First-principles data

one Ir adatom on Cl/Si(100)-(2×1) with Cl–Si–Si–Cl dimers, with any surface reaction taken into account
functional: rev-vdW-DF2
remark: the same calculation in r2SCAN+rVV10 missed its lab check; an atom lies within the surface; it reacts with the surface, and a lower structure may well be missing
E_bind vs. free atom (> 0 if bound): 6.04 eV

single Ru atom adsorbed on clean TiN(100), no reaction with the surface
functional: PBEsol
remark: the same calculation in r2SCAN+rVV10 missed its lab check
E_bind vs. free atom (> 0 if bound): 4.56 eV

single Rh adatom on bare rutile TiO2(110), no reaction with the surface
functional: rev-vdW-DF2
remark: the same calculation in r2SCAN+rVV10 missed its lab check; depends on the slab's thickness
E_bind vs. free atom (> 0 if bound): 2.84 eV

a single Mo adatom on bare Si0.5Ge0.5(100), with buckled dimers (p(2×2)), unreacted with the surface
functional: HSE06+D3(BJ)//r2SCAN+rVV10
remark: the same calculation in r2SCAN+rVV10 missed its lab check; may include a change of the surface itself; rests on an intact structure that is metastable against reacting with the surface; the program warned about an electronic state
E_bind vs. free atom (> 0 if bound): 3.58 eV

single Mo atom adsorbed on clean InP(110), with any surface reaction taken into account
functional: PBEsol
remark: the same calculation in r2SCAN+rVV10 missed its lab check; it reacts with the surface, and a lower structure may well be missing
E_bind vs. free atom (> 0 if bound): 4.41 eV

single adsorbed molybdenum atom on bare (0001)-oriented theta-TaN terminated by its tantalum plane, no reaction with the surface
functional: PBEsol
remark: the same calculation in r2SCAN+rVV10 missed its lab check
E_bind vs. free atom (> 0 if bound): 5.90 eV

a single Ni adatom on graphene, unreacted with the surface
functional: rev-vdW-DF2
remark: the same calculation in r2SCAN+rVV10 missed its lab check; the program warned about an electronic state
E_bind vs. free atom (> 0 if bound): 1.55 eV

single Mo atom adsorbed on clean GaN(10-10), no reaction with the surface
functional: HSE06+D3(BJ)//r2SCAN+rVV10
remark: the same calculation in r2SCAN+rVV10 missed its lab check
E_bind vs. free atom (> 0 if bound): 2.58 eV

single Ir adatom on monolayer WSe₂, no reaction with the surface
functional: PBEsol
remark: the same calculation in r2SCAN+rVV10 missed its lab check
E_bind vs. free atom (> 0 if bound): 3.45 eV

atomic Mo on a single SnS₂ sheet (1T polytype, isolated adatom), no reaction with the surface
functional: HSE06+D3(BJ)//r2SCAN+rVV10
remark: the same calculation in r2SCAN+rVV10 missed its lab check
E_bind vs. free atom (> 0 if bound): 3.83 eV

a single Pt adatom on Ir(111), unreacted with the surface
functional: r2SCAN+rVV10
remark: this method missed its lab check
E_bind vs. free atom (> 0 if bound): 5.17 eV

one cobalt atom adsorbed on the bare (001) face of β-phase Mo₂N, no reaction with the surface
functional: r2SCAN+rVV10
remark: this method missed its lab check; the slab's magnetism may be an artefact
E_bind vs. free atom (> 0 if bound): 3.76 eV

single Mo adatom on monolayer MoSe₂, no reaction with the surface
functional: r2SCAN+rVV10
remark: this method missed its lab check
E_bind vs. free atom (> 0 if bound): 0.97 eV

single Ni adatom on α-cristobalite SiO2(101) with 4.9 single silanols per nm², no reaction with the surface
functional: HSE06+D3(BJ)//r2SCAN+rVV10
remark: the same calculation in r2SCAN+rVV10 missed its lab check
E_bind vs. free atom (> 0 if bound): 0.65 eV

Mo adatom on W(110), no reaction with the surface
functional: PBEsol
remark: the same calculation in r2SCAN+rVV10 missed its lab check
E_bind vs. free atom (> 0 if bound): 6.21 eV

single Fe adatom on monolayer MoS₂, no reaction with the surface
functional: r2SCAN+rVV10
remark: this method missed its lab check
E_bind vs. free atom (> 0 if bound): 2.07 eV

Pd adatom on Cu(111), no reaction with the surface
functional: RPBE
remark: the same calculation in r2SCAN+rVV10 missed its lab check
E_bind vs. free atom (> 0 if bound): 2.52 eV

single Cu adatom on Ru(0001), with a quarter layer of O in hcp hollows (2×2), no reaction with the surface
functional: PBEsol
remark: the same calculation in r2SCAN+rVV10 missed its lab check
E_bind vs. free atom (> 0 if bound): 3.16 eV

a single Co adatom on bare TiC(100), unreacted with the surface
functional: RPBE
remark: the same calculation in r2SCAN+rVV10 missed its lab check
E_bind vs. free atom (> 0 if bound): 2.57 eV

single Co adatom on chlorinated monoclinic HfO2(-111), with 2.3 terminal Cl and 6.9 bridging Cl per nm², with any surface reaction taken into account
functional: rev-vdW-DF2
remark: the same calculation in r2SCAN+rVV10 missed its lab check; it reacts with the surface, and a lower structure may well be missing
E_bind vs. free atom (> 0 if bound): 2.32 eV

single W adatom on bare CoSi2(111), ending in a Si-Co-Si trilayer, no reaction with the surface
functional: r2SCAN+rVV10
remark: this method missed its lab check
E_bind vs. free atom (> 0 if bound): 7.73 eV

Ni adatom on Rh(111), no reaction with the surface
functional: PBEsol
remark: the same calculation in r2SCAN+rVV10 missed its lab check
E_bind vs. free atom (> 0 if bound): 4.30 eV

single Mn atom adsorbed on clean AlN(10-10), no reaction with the surface
functional: r2SCAN+rVV10
remark: this method missed its lab check
E_bind vs. free atom (> 0 if bound): 2.27 eV

a single Pt adatom on monolayer WS2, unreacted with the surface
functional: HSE06+D3(BJ)//r2SCAN+rVV10
remark: the same calculation in r2SCAN+rVV10 missed its lab check
E_bind vs. free atom (> 0 if bound): 2.72 eV